Simulation summary

[DFT-HSE06] alpha-Bi2O5Se: calculated E_gap = 4.06 eV
[GW (G0W0 from r²SCAN)] BP4O7N3 (Cc, #9): calculated E_gap = 8.82 eV
[r²SCAN+U] MoTiGdO6 (P21/m, #11): calculated E_gap = 1.39 eV
[r²SCANh] KHI2 (Immm, #71): calculated E_gap = 4.37 eV
[DFT-HSE06] Cu3Na3SeS2 (Pmmn, #59): calculated E_gap = 1.51 eV
[DFT-HSE06] Ta4SrO11 (P6322, #182): calculated E_gap = 5.10 eV
[DFT-PBEsol] Ti7O8N3 (C2/m): calculated E_gap = 0.00 eV
[DFT-HSE06] NdCsO2 (P63/mmc, #194) (remark: 4f levels left out): calculated E_gap = 4.26 eV
[DFT-HSE06] BiSbAs2 (R3m, #160): calculated E_gap = 0.00 eV
[DFT-HSE06] ordered Ge0.5Si0.5O2 (Cmmm, #65): calculated E_gap = 5.39 eV
[DFT-r2SCAN] V4ReSi3 (I4/mcm): calculated E_gap = 0.00 eV
[DFT-HSE06] ordered Sn3As3.5P0.5 (C2, #5): calculated E_gap = 1.11 eV